Calculated properties

TPSS run on Mg₁₂S₁₀TeSe (C2) (remark: doubtful: it includes the strain energy of another functional's geometry) finished: mixing enthalpy with respect to C222 Mg₆S₅Se and C222 Mg₆S₅Te = 0.958 meV atom⁻¹